Simulation summary

r2SCAN meta-GGA predicts that polar orthorhombic (Pca21) Hf0.5Zr0.5O2 with S on 6.25% of the anion sites (unstressed, one Hf16Zr16O60S4 special quasi-random structure, single-domain, long axis labelled 1, positive 3 along the polarization relative to the fluorite parent phase) (remark: not checked against measurements) has an elastic modulus C11 of 367 GPa, an elastic modulus C22 of 355 GPa, an elastic modulus C33 of 318 GPa, an elastic modulus C23 of 123 GPa, an elastic modulus C13 of 106 GPa and an elastic modulus C12 of 149 GPa.
r2SCAN meta-GGA gives Li/P co-substituted wurtzite GaN with cation-site fractions of 4.17% Li and 4.17% P (zero external stress, random alloy modelled by one Ga44Li2P2N48 SQS, no domain walls) (remark: not checked against measurements) an elastic modulus C11 of 343 GPa, an elastic modulus C12 of 125 GPa, an elastic modulus C13 of 90 GPa, an elastic modulus C33 of 378 GPa and an elastic modulus C44 of 94 GPa.
r2SCAN meta-GGA predicts that polar o-Hf0.5Zr0.5O2 with 3.12% of the cations replaced by Mg and 1.56% of the O sites left vacant as compensation ((111) thin film under +2% epitaxial strain, equal biaxial, one Zr16Hf15MgO63 SQS supercell, single-domain, Cartesian 1 along the longest lattice vector of the polar cell, 3 along +P with fluorite as the zero of polarization) (remark: not checked against measurements) has an elastic modulus C11 of 249 GPa, an elastic modulus C22 of 365 GPa, an elastic modulus C33 of 371 GPa, an elastic modulus C23 of 109 GPa, an elastic modulus C13 of 62 GPa and an elastic modulus C12 of 85 GPa.
DFT (PBEsol) gives Pca2₁ HfO2 with La on 6.25% and Nb on 6.25% of the cation sites ((001) thin film under -2% epitaxial strain, equal biaxial, one Hf28La2Nb2O64 SQS supercell, single-domain, Cartesian 1 along the longest lattice vector of the polar cell, 3 along +P with fluorite as the zero of polarization) (remark: not checked against measurements) an elastic modulus C11 of 423 GPa, an elastic modulus C22 of 395 GPa, an elastic modulus C33 of 400 GPa, an elastic modulus C23 of 153 GPa, an elastic modulus C13 of 143 GPa and an elastic modulus C12 of 190 GPa.
DFT-LDA predicts that Mg-doped, O-deficient Pca2_1 Hf0.5Zr0.5O2 with Mg on 3.12% of cation sites and O vacancies on 1.56% (charge-compensating) plus 3.12% (uncompensated) of the O sites (unstressed, one Zr16Hf15MgO61 special quasi-random structure, single-domain, long axis labelled 1, positive 3 along the polarization relative to the fluorite parent phase) (remark: not checked against measurements) has an elastic modulus C11 of 382 GPa, an elastic modulus C22 of 385 GPa, an elastic modulus C33 of 373 GPa, an elastic modulus C23 of 134 GPa, an elastic modulus C13 of 130 GPa and an elastic modulus C12 of 158 GPa.
r2SCAN+rVV10 predicts that ZrO2 in space group Pca2₁ (No. 29) (biaxially strained (+3%) (111) film, monodomain state, direction 1 the long axis and direction 3 the polar axis, with P measured from fluorite) (remark: not checked against measurements) has an elastic modulus C11 of 240 GPa, an elastic modulus C22 of 355 GPa, an elastic modulus C33 of 362 GPa, an elastic modulus C23 of 102 GPa, an elastic modulus C13 of 55 GPa and an elastic modulus C12 of 73 GPa.
r2SCAN+rVV10 predicts that Pca2₁ HfO2 with Y on 12.5% and Ta on 12.5% of the cation sites (unstressed, one Hf24Y4Ta4O64 special quasi-random structure, single-domain, long axis labelled 1, positive 3 along the polarization relative to the fluorite parent phase) (remark: not checked against measurements) has an elastic modulus C11 of 371 GPa, an elastic modulus C22 of 397 GPa, an elastic modulus C33 of 380 GPa, an elastic modulus C23 of 129 GPa, an elastic modulus C13 of 110 GPa and an elastic modulus C12 of 146 GPa.
DFT-LDA gives Be/Ti co-substituted wurtzite GaN with cation-site fractions of 8.33% Be and 8.33% Ti (zero external stress, random alloy modelled by one Ga40Be4Ti4N48 SQS, no domain walls) (remark: not checked against measurements) an elastic modulus C11 of 348 GPa, an elastic modulus C12 of 138 GPa, an elastic modulus C13 of 109 GPa, an elastic modulus C33 of 373 GPa and an elastic modulus C44 of 90 GPa.
r2SCAN+rVV10 gives the polar Pca2₁ phase of Hf0.5Zr0.5O2 with 6.25 cat.% Gd and F on 3.12% of anion sites (unstressed, one Hf15Zr15Gd2O62F2 special quasi-random structure, single-domain, long axis labelled 1, positive 3 along the polarization relative to the fluorite parent phase) (remark: not checked against measurements) an elastic modulus C11 of 375 GPa, an elastic modulus C22 of 388 GPa, an elastic modulus C33 of 376 GPa, an elastic modulus C23 of 129 GPa, an elastic modulus C13 of 113 GPa and an elastic modulus C12 of 149 GPa.
DFT (PBEsol) gives wurtzite-structure AlN with an overall cation-site In fraction of 25% and the dopants placed only in every other basal plane (unstrained single-domain Al36In12N48 supercell) (remark: not checked against measurements) an elastic modulus C11 of 317 GPa, an elastic modulus C12 of 124 GPa, an elastic modulus C13 of 102 GPa, an elastic modulus C33 of 337 GPa and an elastic modulus C44 of 84 GPa.
DFT (PBEsol) gives scandium-doped wurtzite GaN (41.7% of cation sites) ((0001) growth plane, +2% biaxial strain, one quasi-random Ga28Sc20N48 simulation cell, free of domain walls) (remark: not checked against measurements) an elastic modulus C11 of 250 GPa, an elastic modulus C12 of 129 GPa, an elastic modulus C13 of 118 GPa, an elastic modulus C33 of 143 GPa and an elastic modulus C44 of 83 GPa.
r2SCAN meta-GGA gives polar orthorhombic (Pca21) HfO2 with La on 3.12% of the cation sites, Sc on 3.12% of the cation sites and compensating vacancies on 1.56% of the O sites (stress-free, one quasi-random Hf30LaScO63 cell, single domain, axis 1 the long one and 3 along the polarization as counted from fluorite) (remark: not checked against measurements) an elastic modulus C11 of 368 GPa, an elastic modulus C22 of 386 GPa, an elastic modulus C33 of 389 GPa, an elastic modulus C23 of 124 GPa, an elastic modulus C13 of 107 GPa and an elastic modulus C12 of 138 GPa.
DFT-LDA gives Zn/Hf co-substituted wurtzite AlN with cation-site fractions of 8.33% Zn and 8.33% Hf ((0001) growth plane, -3% biaxial strain, one quasi-random Al40Zn4Hf4N48 simulation cell, free of domain walls) (remark: not checked against measurements) an elastic modulus C11 of 397 GPa, an elastic modulus C12 of 185 GPa, an elastic modulus C13 of 132 GPa, an elastic modulus C33 of 392 GPa and an elastic modulus C44 of 84 GPa.
DFT (PBEsol) predicts that Mg/V co-substituted wurtzite AlN with cation-site fractions of 4.17% Mg and 2.08% V (zero external stress, random alloy modelled by one Al45Mg2VN48 SQS, no domain walls) (remark: not checked against measurements) has an elastic modulus C11 of 362 GPa, an elastic modulus C12 of 135 GPa, an elastic modulus C13 of 108 GPa, an elastic modulus C33 of 329 GPa and an elastic modulus C44 of 106 GPa.
DFT (PBEsol) gives lutetium-doped wurtzite GaN (16.7% of cation sites) ((0001) growth plane, +3% biaxial strain, one quasi-random Ga40Lu8N48 simulation cell, free of domain walls) (remark: not checked against measurements) an elastic modulus C11 of 251 GPa, an elastic modulus C12 of 97 GPa, an elastic modulus C13 of 97 GPa, an elastic modulus C33 of 231 GPa and an elastic modulus C44 of 85 GPa.
HSE06 hybrid DFT predicts that polar orthorhombic (Pca21) ZrO2 with Cd on 6.25% of the cation sites and compensating vacancies on 3.12% of the O sites (stress-free, one quasi-random Zr30Cd2O62 cell, single domain, axis 1 the long one and 3 along the polarization as counted from fluorite) (remark: not checked against measurements) has an elastic modulus C11 of 325 GPa, an elastic modulus C22 of 366 GPa, an elastic modulus C33 of 373 GPa, an elastic modulus C23 of 128 GPa, an elastic modulus C13 of 104 GPa and an elastic modulus C12 of 129 GPa.
r2SCAN meta-GGA gives Ga/La co-substituted wurtzite AlN with cation-site fractions of 4.17% Ga and 4.17% La (zero external stress, random alloy modelled by one Al44Ga2La2N48 SQS, no domain walls) (remark: not checked against measurements) an elastic modulus C11 of 363 GPa, an elastic modulus C12 of 135 GPa, an elastic modulus C13 of 106 GPa, an elastic modulus C33 of 361 GPa and an elastic modulus C44 of 106 GPa.
DFT (PBEsol) predicts that polar orthorhombic (Pca21) Hf0.5Zr0.5O2 with Ca on 3.12% of the cation sites and compensating vacancies on 1.56% of the O sites ((111) film at 0% biaxial strain, one quasi-random Zr16Hf15CaO63 cell, single domain, axis 1 the long one and 3 along the polarization as counted from fluorite) (remark: not checked against measurements) has an elastic modulus C11 of 363 GPa, an elastic modulus C22 of 374 GPa, an elastic modulus C33 of 370 GPa, an elastic modulus C23 of 127 GPa, an elastic modulus C13 of 117 GPa and an elastic modulus C12 of 146 GPa.
r2SCAN meta-GGA predicts that wurtzite Al0.75Sc0.25N with O on 6.25% of the anion sites and compensating vacancies on 2.08% of the cation sites ((0001) film at -3% biaxial strain, one quasi-random Al35Sc12N45O3 cell, single domain) (remark: not checked against measurements) has an elastic modulus C11 of 348 GPa, an elastic modulus C12 of 171 GPa, an elastic modulus C13 of 125 GPa, an elastic modulus C33 of 326 GPa and an elastic modulus C44 of 81 GPa.
r2SCAN meta-GGA gives wurtzite Al0.75Sc0.25N with substitutional Mg on 6.25% of cations, charge-compensated by N vacancies on 2.08% of the N sublattice (zero external stress, random alloy modelled by one Al33Sc12Mg3N47 SQS, no domain walls) (remark: not checked against measurements) an elastic modulus C11 of 300 GPa, an elastic modulus C12 of 140 GPa, an elastic modulus C13 of 118 GPa, an elastic modulus C33 of 221 GPa and an elastic modulus C44 of 98 GPa.
DFT (PBEsol) predicts that the polar Pca2₁ phase of HfO2 with 6.25 cat.% La and F on 3.12% of anion sites (unstressed, one Hf30La2O62F2 special quasi-random structure, single-domain, long axis labelled 1, positive 3 along the polarization relative to the fluorite parent phase) (remark: not checked against measurements) has an elastic modulus C11 of 347 GPa, an elastic modulus C22 of 377 GPa, an elastic modulus C33 of 371 GPa, an elastic modulus C23 of 133 GPa, an elastic modulus C13 of 112 GPa and an elastic modulus C12 of 144 GPa.
r2SCAN+rVV10 gives Hf0.5Zr0.5O2 in the polar orthorhombic phase (space group Pca2_1, No. 29) with uncompensated V_O on 1.56% of O sites ((111) thin film under +2% epitaxial strain, equal biaxial, one Hf16Zr16O63 SQS supercell, single-domain, Cartesian 1 along the longest lattice vector of the polar cell, 3 along +P with fluorite as the zero of polarization) (remark: not checked against measurements) an elastic modulus C11 of 319 GPa, an elastic modulus C22 of 377 GPa, an elastic modulus C33 of 365 GPa, an elastic modulus C23 of 113 GPa, an elastic modulus C13 of 83 GPa and an elastic modulus C12 of 114 GPa.
HSE06 hybrid DFT gives wurtzite AlN with Nd on 4.17% of the cation sites (stress-free, one quasi-random Al46Nd2N48 cell, single domain) (remark: not checked against measurements) an elastic modulus C11 of 374 GPa, an elastic modulus C12 of 138 GPa, an elastic modulus C13 of 111 GPa, an elastic modulus C33 of 356 GPa and an elastic modulus C44 of 111 GPa.
DFT-LDA gives polar o-Hf0.5Zr0.5O2 with 12.5% of the cations replaced by La and 3.12% of the O sites left vacant as compensation ((111) thin film under 0% epitaxial strain, equal biaxial, one Hf14Zr14La4O62 SQS supercell, single-domain, Cartesian 1 along the longest lattice vector of the polar cell, 3 along +P with fluorite as the zero of polarization) (remark: not checked against measurements; the polar phase is strongly distorted) an elastic modulus C11 of 323 GPa, an elastic modulus C22 of 361 GPa, an elastic modulus C33 of 381 GPa, an elastic modulus C23 of 139 GPa, an elastic modulus C13 of 129 GPa and an elastic modulus C12 of 136 GPa.